PET-OMAD-S (machine-learned potential) gives Cd3S2Te4Zn3 (#8) a bulk modulus B of 49 GPa. HSE gives Pd2Si4TaV (#123) a bulk modulus B of 190 GPa.